| crystal | space group | system | theory | remark | result |
|---|---|---|---|---|---|
| rutile iridium oxide | - | Nb dopant on an Ir site (NbIr), 1 out of 8 | r2SCAN meta-GGA | - | density of states within about 0.4 eV of the Fermi energy 0.399 states/eV per atom |
| Pd2InSb | P21/c | (001) surface, 12.3 Å film | GGA-PBEsol | - | average nearest-neighbour interatomic distance 2.642 Å; height difference between the highest and lowest nuclei in the film 11.29 Å; smallest interatomic separation 2.555 Å |
| rock-salt TaC | Fm-3m | Rh substituting for Ta, 1 in 16 | HSE06 hybrid DFT | - | density of states within about 0.4 eV of the Fermi energy 0.273 states/eV per atom |
| Ba5Sr4Mg | P4/mmm, #123 | (110) surface, 12.3 Å thin film | HISS | doubtful | density of states within about 0.2 eV of the Fermi energy 1.141 states/eV per atom |
| VIrGa | P-62m, #189 | (10-10) surface, 12.4 Å thin film | r²SCAN+rVV10 | - | work function 4.72 eV |
| Hf5CN4 | C2/m, #12 | (110) surface, 12.1 Å thin film | r2SCAN meta-GGA | - | density of states within about 0.2 eV of the Fermi energy 0.279 states/eV per atom |
| HfIrAl2 | Cmcm, #63 | (010) surface, 9.6 Å thin film | rev-vdW-DF2 | doubtful: it includes the strain energy of another functional's geometry | surface energy σ 2.12 J/m2 |
| Li2CrCl4 | C2/c, #15 | neutral O interstitial (O_i), supercell size: 28 atoms | HSE06 hybrid DFT | not the ground state | calculated energy of the lowest unoccupied state relative to the highest occupied state 2.104 eV; net spin magnetisation per cell 14 Bohr magnetons; highest spin magnetic moment among all atomic sites 3.607 Bohr magnetons |
| Ca2Ru3CoB4 | P-4m2, #115 | Cu dopant on a Ru site (CuRu) (site 3 of 3), 1 out of 12 | r²SCAN+rVV10 | - | density of states within about 0.4 eV of the Fermi energy 0.422 states/eV per atom |
| HfPo | P63/mmc, #194 | (11-20) surface, 7.4 Å thin film | r²SCAN+SOC | - | density of states within about 0.4 eV of the Fermi energy 0.518 states/eV per atom |
| Rb3CoH6 | Fm-3m | (110) surface, 8.9 Å film | GGA-PBEsol | - | ionization potential 2.63 eV |
| lithium arsenide | P63/mmc, #194 | - | HSE06 hybrid DFT | - | calculated bandgap 1.20 eV |